Within HSE, interstitial H near the Si(001)/Si$_{2}$N$_{2}$O interface (2.7 Å into the Si from interface 1, bonded to 1 N at charge +1, bonded to 1 Si at charge -1) (remark: one site in one model; its depth differs with its charge; this method missed its lab check; includes rebonding) is found to have a ΔQ (+1/-1) of 4.6 amu^½ Å.

Within r²SCAN, Ir on Ga's site in zinc-blende GaP (space group F-43m) (net spin 0 μB at charge +2 and 1 μB at charge +1) is found to have a ΔQ (+2/+1) of 1.92 amu^½ Å and a largest shift in atomic position between the relaxed +2 and +1 charge states of 0.11 Å.

Within HISS, the (O$_\text{N}$ + V$_\text{Ga}$) complex in wurtzite GaN (total spin moment of 1 μB in the -1 charge state and 0 μB in the -2 charge state) is found to have a ΔQ (-1/-2) of 1.74 amu^½ Å and a largest shift in atomic position between the relaxed -1 and -2 charge states of 0.11 Å.

Within DD-r2SCAN, the (C$_\text{N}$ + V$_\text{Al}$) complex in wurtzite AlN (spin-polarized, total moment 0 μB at charge state 0 and 1 μB at charge state -1, not the lowest-energy structure but a metastable one at charge state 0) (remark: one charge is never the lowest (negative U); the same atoms are lower as another defect; a lower electronic state was found) is found to have a ΔQ (0/-1) of 1.01 amu^½ Å and a largest shift in atomic position between the relaxed 0 and -1 charge states of 0.08 Å.

Within r²SCAN, Ir$_\text{Zn}$ in wurtzite ZnO (space group P6$_{3}$mc, hexagonal) (total spin moment of 1 μB in the +2 charge state and 2 μB in the +1 charge state) is found to have a ΔQ (+2/+1) of 3.64 amu^½ Å and a largest shift in atomic position between the relaxed +2 and +1 charge states of 0.21 Å.

Within HISS, the (B$_\text{Si}$ + Cu$_\text{i}$) complex in alpha-quartz SiO$_{2}$ (space group P3$_{2}$21, trigonal) (spin-polarized, total moment 1 μB at charge state -1 and 0 μB at charge state -2, not the lowest-energy structure but a metastable one at charge state -2) (remark: one charge is never the lowest (negative U)) is found to have a ΔQ (-1/-2) of 2.72 amu^½ Å and a largest shift in atomic position between the relaxed -1 and -2 charge states of 0.27 Å.

Within HISS, interstitial W in α-Al2O3 (space group R-3c) (net spin 0 μB at charge 0 and 1 μB at charge -1) (remark: one charge is never the lowest (negative U)) is found to have a ΔQ (0/-1) of 7.86 amu^½ Å and a largest shift in atomic position between the relaxed 0 and -1 charge states of 1.31 Å.

Si on Hf's site in HfSiO4 (space group I41/amd) (net spin 1 μB at charge -1 and 0 μB at charge -2) was studied in HSE, where its ΔQ (-1/-2) equals 2.45 amu^½ Å and its largest shift in atomic position between the relaxed -1 and -2 charge states equals 0.22 Å.